Relaxed structures from a DFT study of AlAs (F-43m); in compression along [111]

They can include metastable forms, forms that only their symmetry keeps from distorting, and reference structures, such as a clean host or a free molecule. Many lattices were held, and may come from another functional.

The crystal (AlAs), relaxed in r2SCAN with its compressive strain held at 0.8% and its other strains free:
{"group": "R3m", "cell": {"a": 4.019, "c": 9.751}, "sites": [["Al", "3a", 0, 0, 0.9995], ["As", "3a", 0, 0, 0.2505]]}

The crystal (AlAs), relaxed in r2SCAN with its compressive strain held at 2% and its other strains free:
{"group": "R3m", "cell": {"a": 4.029, "c": 9.633}, "sites": [["Al", "3a", 0, 0, 0.9988], ["As", "3a", 0, 0, 0.2512]]}

The crystal (AlAs), relaxed in r2SCAN with its compressive strain held at 4% and its other strains free:
{"group": "R3m", "cell": {"a": 4.047, "c": 9.437}, "sites": [["Al", "3a", 0, 0, 0.9973], ["As", "3a", 0, 0, 0.2527]]}

The crystal (AlAs), relaxed in r2SCAN with its compressive strain held at 6% and its other strains free:
{"group": "R3m", "cell": {"a": 4.066, "c": 9.24}, "sites": [["Al", "3a", 0, 0, 0.9956], ["As", "3a", 0, 0, 0.2544]]}

The crystal (AlAs), relaxed in r2SCAN with its compressive strain held at 8% and its other strains free:
{"group": "R3m", "cell": {"a": 4.086, "c": 9.043}, "sites": [["Al", "3a", 0, 0, 0.9937], ["As", "3a", 0, 0, 0.2563]]}

The crystal (AlAs), relaxed in r2SCAN with its compressive strain held at 10% and its other strains free:
{"group": "R3m", "cell": {"a": 4.107, "c": 8.847}, "sites": [["Al", "3a", 0, 0, 0.9916], ["As", "3a", 0, 0, 0.2584]]}

The crystal (AlAs), relaxed in r2SCAN with its compressive strain held at 12% and its other strains free:
{"group": "R3m", "cell": {"a": 4.128, "c": 8.65}, "sites": [["Al", "3a", 0, 0, 0.9893], ["As", "3a", 0, 0, 0.2607]]}

The crystal (AlAs), relaxed in r2SCAN with its compressive strain held at 14% and its other strains free:
{"group": "R3m", "cell": {"a": 4.151, "c": 8.454}, "sites": [["Al", "3a", 0, 0, 0.9867], ["As", "3a", 0, 0, 0.2633]]}

The crystal (AlAs), relaxed in r2SCAN with its compressive strain held at 16% and its other strains free:
{"group": "R3m", "cell": {"a": 4.174, "c": 8.257}, "sites": [["Al", "3a", 0, 0, 0.9838], ["As", "3a", 0, 0, 0.2662]]}

The crystal (AlAs), relaxed in r2SCAN with its compressive strain held at 18% and its other strains free:
{"group": "R3m", "cell": {"a": 4.198, "c": 8.06}, "sites": [["Al", "3a", 0, 0, 0.9806], ["As", "3a", 0, 0, 0.2694]]}

The crystal (AlAs), relaxed in r2SCAN with its compressive strain held at 20% and its other strains free:
{"group": "R3m", "cell": {"a": 4.223, "c": 7.864}, "sites": [["Al", "3a", 0, 0, 0.977], ["As", "3a", 0, 0, 0.273]]}

The crystal (AlAs), relaxed in r2SCAN with its compressive strain held at 26% and its other strains free:
{"group": "R3m", "cell": {"a": 4.308, "c": 7.274}, "sites": [["Al", "3a", 0, 0, 0.9625], ["As", "3a", 0, 0, 0.2875]]}

The crystal (AlAs), relaxed in r2SCAN with its compressive strain held at 25% and its other strains free:
{"group": "R3m", "cell": {"a": 4.292, "c": 7.372}, "sites": [["Al", "3a", 0, 0, 0.9653], ["As", "3a", 0, 0, 0.2847]]}

The crystal (AlAs), relaxed in r2SCAN with its compressive strain held at 24% and its other strains free:
{"group": "R3m", "cell": {"a": 4.275, "c": 7.471}, "sites": [["Al", "3a", 0, 0, 0.9679], ["As", "3a", 0, 0, 0.2821]]}

The crystal (AlAs), relaxed in r2SCAN with its compressive strain held at 23.14% and its other strains free:
{"group": "R3m", "cell": {"a": 4.263, "c": 7.555}, "sites": [["Al", "3a", 0, 0, 0.97], ["As", "3a", 0, 0, 0.28]]}

The crystal (AlAs), relaxed in r2SCAN with its compressive strain held at 22% and its other strains free:
{"group": "R3m", "cell": {"a": 4.247, "c": 7.667}, "sites": [["Al", "3a", 0, 0, 0.9727], ["As", "3a", 0, 0, 0.2773]]}

The crystal (AlAs), relaxed in PBEsol with its compressive strain held at 0.8% and its other strains free:
{"group": "R3m", "cell": {"a": 4.02, "c": 9.751}, "sites": [["Al", "3a", 0, 0, 0.9995], ["As", "3a", 0, 0, 0.2505]]}

The crystal (AlAs), relaxed in PBEsol with its compressive strain held at 2% and its other strains free:
{"group": "R3m", "cell": {"a": 4.03, "c": 9.633}, "sites": [["Al", "3a", 0, 0, 0.9987], ["As", "3a", 0, 0, 0.2513]]}

The crystal (AlAs), relaxed in PBEsol with its compressive strain held at 4% and its other strains free:
{"group": "R3m", "cell": {"a": 4.049, "c": 9.437}, "sites": [["Al", "3a", 0, 0, 0.9971], ["As", "3a", 0, 0, 0.2529]]}

The crystal (AlAs), relaxed in PBEsol with its compressive strain held at 6% and its other strains free:
{"group": "R3m", "cell": {"a": 4.069, "c": 9.24}, "sites": [["Al", "3a", 0, 0, 0.9954], ["As", "3a", 0, 0, 0.2546]]}

The crystal (AlAs), relaxed in PBEsol with its compressive strain held at 8% and its other strains free:
{"group": "R3m", "cell": {"a": 4.091, "c": 9.043}, "sites": [["Al", "3a", 0, 0, 0.9933], ["As", "3a", 0, 0, 0.2567]]}

The crystal (AlAs), relaxed in PBEsol with its compressive strain held at 10% and its other strains free:
{"group": "R3m", "cell": {"a": 4.112, "c": 8.847}, "sites": [["Al", "3a", 0, 0, 0.9911], ["As", "3a", 0, 0, 0.2589]]}

The crystal (AlAs), relaxed in PBEsol with its compressive strain held at 12% and its other strains free:
{"group": "R3m", "cell": {"a": 4.137, "c": 8.65}, "sites": [["Al", "3a", 0, 0, 0.9886], ["As", "3a", 0, 0, 0.2614]]}

The crystal (AlAs), relaxed in PBEsol with its compressive strain held at 14% and its other strains free:
{"group": "R3m", "cell": {"a": 4.158, "c": 8.454}, "sites": [["Al", "3a", 0, 0, 0.9858], ["As", "3a", 0, 0, 0.2642]]}

The crystal (AlAs), relaxed in PBEsol with its compressive strain held at 16% and its other strains free:
{"group": "R3m", "cell": {"a": 4.182, "c": 8.257}, "sites": [["Al", "3a", 0, 0, 0.9826], ["As", "3a", 0, 0, 0.2674]]}

The crystal (AlAs), relaxed in PBEsol with its compressive strain held at 18% and its other strains free:
{"group": "R3m", "cell": {"a": 4.206, "c": 8.06}, "sites": [["Al", "3a", 0, 0, 0.9789], ["As", "3a", 0, 0, 0.2711]]}

The crystal (AlAs), relaxed in PBEsol with its compressive strain held at 24% and its other strains free:
{"group": "R3m", "cell": {"a": 4.281, "c": 7.471}, "sites": [["Al", "3a", 0, 0, 0.9637], ["As", "3a", 0, 0, 0.2863]]}

The crystal (AlAs), relaxed in PBEsol with its compressive strain held at 20% and its other strains free:
{"group": "R3m", "cell": {"a": 4.228, "c": 7.864}, "sites": [["Al", "3a", 0, 0, 0.9744], ["As", "3a", 0, 0, 0.2756]]}

The crystal (AlAs), relaxed in PBEsol with its compressive strain held at 23% and its other strains free:
{"group": "R3m", "cell": {"a": 4.268, "c": 7.569}, "sites": [["Al", "3a", 0, 0, 0.9668], ["As", "3a", 0, 0, 0.2832]]}

The crystal (AlAs), relaxed in PBEsol with its compressive strain held at 21.08% and its other strains free:
{"group": "R3m", "cell": {"a": 4.242, "c": 7.758}, "sites": [["Al", "3a", 0, 0, 0.9718], ["As", "3a", 0, 0, 0.2782]]}

The crystal (AlAs), relaxed in PBEsol with its compressive strain held at 22% and its other strains free:
{"group": "R3m", "cell": {"a": 4.254, "c": 7.667}, "sites": [["Al", "3a", 0, 0, 0.9693], ["As", "3a", 0, 0, 0.2807]]}

The crystal (AlAs), relaxed in RPBE with its compressive strain held at 0.8% and its other strains free:
{"group": "R3m", "cell": {"a": 4.085, "c": 9.912}, "sites": [["Al", "3a", 0, 0, 0.9996], ["As", "3a", 0, 0, 0.2504]]}

The crystal (AlAs), relaxed in RPBE with its compressive strain held at 2% and its other strains free:
{"group": "R3m", "cell": {"a": 4.095, "c": 9.792}, "sites": [["Al", "3a", 0, 0, 0.9988], ["As", "3a", 0, 0, 0.2512]]}

The crystal (AlAs), relaxed in RPBE with its compressive strain held at 4% and its other strains free:
{"group": "R3m", "cell": {"a": 4.112, "c": 9.592}, "sites": [["Al", "3a", 0, 0, 0.9974], ["As", "3a", 0, 0, 0.2526]]}

The crystal (AlAs), relaxed in RPBE with its compressive strain held at 6% and its other strains free:
{"group": "R3m", "cell": {"a": 4.132, "c": 9.392}, "sites": [["Al", "3a", 0, 0, 0.9958], ["As", "3a", 0, 0, 0.2542]]}

The crystal (AlAs), relaxed in RPBE with its compressive strain held at 8% and its other strains free:
{"group": "R3m", "cell": {"a": 4.152, "c": 9.192}, "sites": [["Al", "3a", 0, 0, 0.994], ["As", "3a", 0, 0, 0.256]]}

The crystal (AlAs), relaxed in RPBE with its compressive strain held at 10% and its other strains free:
{"group": "R3m", "cell": {"a": 4.172, "c": 8.992}, "sites": [["Al", "3a", 0, 0, 0.9919], ["As", "3a", 0, 0, 0.2581]]}

The crystal (AlAs), relaxed in RPBE with its compressive strain held at 12% and its other strains free:
{"group": "R3m", "cell": {"a": 4.195, "c": 8.793}, "sites": [["Al", "3a", 0, 0, 0.9896], ["As", "3a", 0, 0, 0.2604]]}

The crystal (AlAs), relaxed in RPBE with its compressive strain held at 14% and its other strains free:
{"group": "R3m", "cell": {"a": 4.218, "c": 8.593}, "sites": [["Al", "3a", 0, 0, 0.987], ["As", "3a", 0, 0, 0.263]]}

The crystal (AlAs), relaxed in RPBE with its compressive strain held at 16% and its other strains free:
{"group": "R3m", "cell": {"a": 4.243, "c": 8.393}, "sites": [["Al", "3a", 0, 0, 0.9841], ["As", "3a", 0, 0, 0.2659]]}

The crystal (AlAs), relaxed in RPBE with its compressive strain held at 18% and its other strains free:
{"group": "R3m", "cell": {"a": 4.268, "c": 8.193}, "sites": [["Al", "3a", 0, 0, 0.9808], ["As", "3a", 0, 0, 0.2692]]}

The crystal (AlAs), relaxed in RPBE with its compressive strain held at 24% and its other strains free:
{"group": "R3m", "cell": {"a": 4.35, "c": 7.594}, "sites": [["Al", "3a", 0, 0, 0.9668], ["As", "3a", 0, 0, 0.2832]]}

The crystal (AlAs), relaxed in RPBE with its compressive strain held at 22% and its other strains free:
{"group": "R3m", "cell": {"a": 4.318, "c": 7.793}, "sites": [["Al", "3a", 0, 0, 0.9722], ["As", "3a", 0, 0, 0.2778]]}

The crystal (AlAs), relaxed in RPBE with its compressive strain held at 22.5% and its other strains free:
{"group": "R3m", "cell": {"a": 4.325, "c": 7.744}, "sites": [["Al", "3a", 0, 0, 0.9708], ["As", "3a", 0, 0, 0.2792]]}

The crystal (AlAs), relaxed in RPBE with its compressive strain held at 23.5% and its other strains free:
{"group": "R3m", "cell": {"a": 4.341, "c": 7.644}, "sites": [["Al", "3a", 0, 0, 0.9682], ["As", "3a", 0, 0, 0.2818]]}

The crystal (AlAs), relaxed in RPBE with its compressive strain held at 23% and its other strains free:
{"group": "R3m", "cell": {"a": 4.333, "c": 7.694}, "sites": [["Al", "3a", 0, 0, 0.9696], ["As", "3a", 0, 0, 0.2804]]}

The crystal (AlAs), relaxed in RPBE with its compressive strain held at 21% and its other strains free:
{"group": "R3m", "cell": {"a": 4.306, "c": 7.893}, "sites": [["Al", "3a", 0, 0, 0.9746], ["As", "3a", 0, 0, 0.2754]]}

The crystal (AlAs), relaxed in RPBE with its compressive strain held at 21.5% and its other strains free:
{"group": "R3m", "cell": {"a": 4.312, "c": 7.843}, "sites": [["Al", "3a", 0, 0, 0.9734], ["As", "3a", 0, 0, 0.2766]]}

The crystal (AlAs), relaxed in RPBE with its compressive strain held at 20% and its other strains free:
{"group": "R3m", "cell": {"a": 4.293, "c": 7.993}, "sites": [["Al", "3a", 0, 0, 0.9768], ["As", "3a", 0, 0, 0.2732]]}
